DFT results

Within HSE12, a nanosheet of Sc2CF2 in R-3m (3 layers) is found to have an electron affinity of 3.31 eV.

A neutral Sc vacancy (site 1 of 3) in Mg4Sc5Au in P4/mmm (40-atom cell, from the pure elements) was studied in PET-OMAD-S (machine-learned potential), where its formation energy equals 1.29 eV.

A (100) film of Ni2AuZn (about 8 Å thick (on the ordered crystal's own axes)) was studied in DFT (PBEsol), where its lattice constant a equals 4.430 Å, its lattice constant b equals 5.377 Å, its mean distance to the nearest neighbour equals 2.537 Å and its height between the outermost atoms equals 6.567 Å.

Within SOGGA, the (10-10) surface plane of ScAuIn in P-62m (17.6 Å film) is found to have a calculated band gap of 0.00 eV.

Ga incorporated on the Ge sublattice in Sr3GeO5 in I4/mcm (1 in 4) was studied in TASK, where its net spin moment of the cell equals 1 μB and its largest spin moment on one atom equals 0.203 μB.

The (110) surface plane of Ta8Ni in I4/mmm (6.7 Å film) was studied in r2SCAN meta-GGA, where its calculated band gap equals 0.00 eV.

Within r2SCAN meta-GGA, Pt incorporated on the Ge sublattice in ZnGeO3 ilmenite (1 in 8) is found to have a lattice constant a of 5.001 Å, a lattice constant c of 13.84 Å, a mean distance from the doped site to its 6 nearest neighbours of 2.006 Å and a change in volume per atom of 1.339 %.

The (100) surface plane of BaIn2Te4 in I422 (8.5 Å film) was studied in DFT-LDA (remark: doubtful: it includes the strain energy of another functional's geometry), where its surface energy equals 0.28 J/m².

Within DFT-LDA, NbRh in Pmma (remark: doubtful: it includes the strain energy of another functional's geometry) is found to have a formation energy of -0.39 eV per atom.

Co incorporated on the Mg sublattice in Mg3N2 in Ia-3 (1 in 24) was studied in MS-PBEl (remark: doubtful: it includes the strain energy of another functional's geometry), where its substitution energy equals 2.10 eV.

GeSi7 in R-3m (under +0.8% of biaxial strain in the (0001) plane ({111} on the underlying cubic axes)) was studied in WC, where its density of states within about 0.4 eV of the Fermi level equals 0.482 states/eV per atom.

Within DFT (PBEsol), the (100) surface of TaIrNiZn in I-4m2 (7.8 Å film) is found to have a surface energy of 2.62 J/m².

Within HSE06+D3(BJ), VSe2 in P63/mmc is found to have a calculated band gap of 0.00 eV.

Zr2Cu2SiGeAs2 in P-4m2 was studied in HSE06 hybrid DFT (remark: doubtful: it includes the strain energy of another functional's geometry), where its energy of mixing from ZrCuGeAs and ZrCuSiAs in the P4/nmm structure equals 1.568 meV/atom.

The (100) surface plane of SrAgGe3 in I4mm (4.5 Å film) was studied in DFT (PBEsol), where its surface energy equals 0.69 J/m².

Within vdW-DF, Tl incorporated on the Sn sublattice in a sheet of SnPS3 (25% Tl) is found to have a calculated widest gap near the Fermi level of 1.615 eV and a calculated gap between filled and empty levels of 0.034 eV.